Computed values

- Ag2Zn4AlGaSe8 (space group Amm2): r2SCAN hole mass (harmonic mean over directions) 0.351 m_e, energy of mixing from AgZn2AlSe4 and AgZn2GaSe4 in the I-42m structure 0.074 meV/atom
- W2S3Se (space group P1), P substituting for S (site 2 of 3), 1 in 18: r2SCAN+rVV10+SOC (remark: doubtful: it includes the strain energy of another functional's geometry) substitution energy 1.87 eV
- ordered GaP0.5As0.5 (space group Pmc2_1), neutral V_P (site 1 of 2), 32-atom host supercell: LDA (remark: doubtful) net spin moment of the cell 0.060 μB, largest spin moment on one atom 0.006 μB
- RuSnSe (space group P2_1/c): MS1 (remark: doubtful: it includes the strain energy of another functional's geometry) formation energy -0.22 eV per atom
- Ba2CaIn2Sb4 (space group C2/m), (010) face, 5.1 Å slab: HSEsol+SOC (remark: doubtful: this k-mesh is coarse for a metal) ionization energy 3.65 eV
- IrPd7 (space group Fm-3m), neutral V_Pd (next to 2 Ir and 10 Pd), Ir-rich limit, 32-atom supercell: HSE06 (remark: doubtful: it includes the strain energy of another functional's geometry) formation energy 1.42 eV
- Ti4C3S (space group P63/mmc), F substituting for C (site 2 of 2), 5.56% F: LDA density of states within about 0.4 eV of the Fermi level 0.344 states/eV per atom
- Ta2PdSe6 (space group C2/m), neutral Ta_Pd, 45-atom host supercell: HSE06 density of states within about 0.4 eV of the Fermi level 0.160 states/eV per atom
- MoIr3Al2 (space group P4/mmm), (110) face, 4.1 Å slab: LDA (remark: doubtful) density of states within about 0.2 eV of the Fermi level 0.994 states/eV per atom
- Sc2N (space group P6_3mc), (11-20) face, 4.8 Å slab: HSE06 computed band gap 0.00 eV
- Pb5SnS5Se (space group P3m1), Cl_Se, substituted fraction x = 1/4: r2SCAN lattice constant a 4.228 Å, lattice constant c 20.84 Å, mean distance from the doped site to its 6 nearest neighbours 3.126 Å, change in volume per atom 0.236 %
- Bi2Sb3GaTe9 (space group Cm), freestanding sheet, 1L nanosheet: r2SCAN+D4 cleavage energy 0.26 J/m²